First-principles data

At the MS-PBEl level, the (100) surface of BaIr2As2 (space group I4/mmm) (8.1 Å film) shows a density of states within about 0.2 eV of the Fermi energy of 0.323 states/eV per atom. According to DFT-r2SCAN, a neutral Se monovacancy (V_{Se}) (next to 3 Sn) in a sheet of Sn2TaSe6 (27-atom supercell) has a density of states within about 0.4 eV of the Fermi energy of 0.212 states/eV per atom. At the DFT-r2SCAN level, neutral antisite Se on the Sn sublattice (Se_{Sn}) in a sheet of Sn2ZrSe6 (relative to the pure elements, supercell of 36 atoms) shows an energy of formation of 1.7 eV. According to DFT-HSE06, a (100) slab of SnIn4 (space group P4/nbm, #125) (12.9 Å thick film) (remark: doubtful) has an E_vac − EF of 4.1 eV. At the DFT-HSE06 level, the (100) surface of TiFe2Al5 (space group I4/mmm) (9.8 Å film) shows a density of states within about 0.2 eV of the Fermi energy of 0.221 states/eV per atom, a spin polarisation near the Fermi level of -3.98 % and a maximum spin magnetic moment on a single atom of 2.946 Bohr magnetons. At the DFT-HSE06 level, a (100) slab of NiNbGe (space group Pnma, #62) (6.2 Å thick film) shows an E_vac − EF of 4.7 eV. At the r2SCAN+rVV10 level, a freestanding sheet of hafnium tungstate (space group P-3m1, #164) (layer count 3) shows an electron affinity χ of 5.2 eV. At the r2SCAN+rVV10 level, Ag on the Mg site (Ag_{Mg}) in BiMgBaF (space group P4/nmm, #129) (1-in-8 replacement) (remark: doubtful: it includes the strain energy of another functional's geometry) shows a substitution energy E_sub of 1.3 eV. At the DFT-HSE06 level, a neutral Ni monovacancy (V_{Ni}) (4-fold site) in Ni3PdTiZrHfAs4 (space group P1, #1) (relative to the pure elements, supercell of 33 atoms) (remark: doubtful: it includes the strain energy of another functional's geometry) shows an energy of formation of 1.3 eV. At the DFT-r2SCAN level, a neutral Te monovacancy (V_{Te}) (site 5 of 5) in Hg5CdSeTe5 (space group P1, #1) (relative to the pure elements, supercell of 24 atoms) shows an energy of formation of 1.2 eV. At the DFT-HSE06 level, Sn2Pb4S2TeSe3 (space group Cm, #8) shows a me* of 0.15 m_e. At the DFT-HSE06 level, neutral antisite Ti on the Zr sublattice (Ti_{Zr}) in Ti2ZrGeO8 (space group C222, #21) (72-atom supercell) shows an average nearest-neighbor outward relaxation at the defect site of -0.107 Å and a largest displacement of a host atom of 0.128 Å. At the HSE06+D3(BJ) level, As substituting for Se in AlSeI (space group C2/m) (1 in 12) shows a calculated largest energy gap near the Fermi level of 2.500 eV and a calculated HOMO-LUMO energy gap ΔEHL of 0.000 eV. At the DFT-r2SCAN level, a (100)-oriented slab of Au3BaGe (thickness t ≈ 12 Å (ordered-cell indices), Cu substitution at the outermost Au sites) shows a density of states within about 0.2 eV of the Fermi energy of 0.393 states/eV per atom. According to r2SCAN+rVV10, a neutral In monovacancy (V_{In}) (next to 3 P and 1 Sb) in Ga4In2P3Sb3 (space group P3m1, #156) (48-atom supercell) (remark: doubtful) has a net spin magnetic moment per cell of 0.368 Bohr magnetons and a maximum spin magnetic moment on a single atom of 0.061 Bohr magnetons. According to GAM, a (10-11) slab of Ag2CaLi2As2 (space group R-3m, #166) (11.2 Å thick film) (remark: doubtful: it includes the strain energy of another functional's geometry) has an E_surf of 0.6 J/m^2. At the DFT-HSE06 level, a (110) slab of Co4RuZr5 (space group P4/mmm, #123) (4.5 Å thick film) shows a magnetic moment of 0.1 Bohr magnetons per atom. According to DFT-HSE06, Ag on the Au site (Ag_{Au}) (next to 4 Al and 9 Au) in Al5Au7 (space group C2/m, #12) (1-in-21 replacement) has a density of states within about 0.4 eV of the Fermi energy of 0.211 states/eV per atom. At the DFT-HSE06 level, the (110) surface of Hf2RuZn (space group P4/mmm) (6.8 Å film) shows an E_vac − EF of 4.3 eV. According to DFT (LDA), neutral N at an interstitial site (N_{i}) in shandite-type Tl2Pd3S2 (28-atom supercell) has a density of states within about 0.4 eV of the Fermi energy of 0.496 states/eV per atom. According to rVV10, Mn substituting for Bi (site 2 of 3) in Bi2Te (space group P-3m1) (1 in 24) (remark: doubtful: the moment doesn't fit the electron count, so bands are partly filled on this k-mesh) has a net spin magnetic moment per cell of 4.667 Bohr magnetons and a maximum spin magnetic moment on a single atom of 4.344 Bohr magnetons. According to HSEsol, a neutral B vacancy in Ta2Fe6B (space group Fm-3m) (36-atom cell) (remark: doubtful) has a net spin magnetic moment per cell of 35.86 Bohr magnetons. According to DFT-r2SCAN, a neutral H interstitial in Fe2TlS2 (space group I4/mmm) (25-atom cell) has a density of states within about 0.4 eV of the Fermi energy of 0.489 states/eV per atom. At the r2SCAN+SOC level, a (100) slab of TaYGe (space group P4/nmm, #129) (8.0 Å thick film) shows a density of states within about 0.2 eV of the Fermi energy of 0.702 states/eV per atom.